Simulation summary

## SrMoF6 (I4/m), -1% uniaxial strain along [110]
vdW-DF-C09 results
magnetization M: 0.2 μB/atom

## Cd₂Zn₃S₄Se (I4̄m2, tetragonal)
hybrid DFT (HSE06) results
elastic modulus C33: 89.64 GPa
elastic modulus C44: 32.18 GPa
Poisson's ratio (Hill): 0.331
longitudinal sound velocity vl (polycrystalline): 4.641 km s⁻¹
transverse sound velocity vt of the polycrystalline aggregate: 2.333 km s⁻¹
Debye temperature ΘD from the average sound velocity: 275.4 K

## TaMoRu₄Pt₂ (I4/mmm, tetragonal)
DFT (r2SCAN) results
density: 15.31 g cm⁻³
mean nearest-neighbour distance: 2.729 angstrom
cell length a: 5.521 angstrom
lattice constant c: 7.627 angstrom
⟨d⟩ from the Mo site to its 12 NNs: 2.739 angstrom

## Sc₂Co₂MnFeGe₄ (C222, orthorhombic)
MACE-MPA-0 (machine-learned potential) results
remark: not the ground state
bulk modulus K: 117 GPa

## CsH₂N (Cm, monoclinic), +2% isotropic strain within the (100) plane
DFT (r2SCAN) results
longest Cs bond length in the first coordination shell: 3.614 angstrom
strain perpendicular to the (100) plane: -1.957 %

## CsK3AuCl3 (Pm-3m), +1.5% biaxial strain in the (111) plane
DFT (PBEsol) results
remark: without LO-TO splitting
top zone-centre optical mode: 152 cm⁻¹

## Ti₂HfN₃ (Immm, orthorhombic), constrained to the Ti₂NbN₃ lattice
DFT (PBEsol) results
density of states within about 0.2 eV of the Fermi energy: 0.383 states/eV per atom
ħω_p (directional average): 7.360 eV
⟨ρλ⟩ (orientational average): 7.008 10⁻¹⁶ Ω m²

## Rb₂AsAgCl₆ (Fm3̄m, cubic)
DFT (r2SCAN) results
remark: without LO-TO splitting
top zone-centre optical mode: 281 cm⁻¹

## Cu₅Ga (Cmmm, orthorhombic)
hybrid DFT (HSE06) results
density of states within about 0.2 eV of the Fermi energy: 0.228 states/eV per atom

## Sr₂NbO₄ (I4/mmm, tetragonal), +1% [110] uniaxial strain
DFT (PBEsol) results
atomic volume: 14 Å³ per atom

## CaTaN₂ (R3̄m, rhombohedral)
HISS results
remark: without LO-TO splitting
top zone-centre optical mode: 666 cm⁻¹

## PtAu4 (I4/m), -1.5% biaxial strain in the (100) plane
DFT (PBEsol) results
calculated Eg: 0.0 eV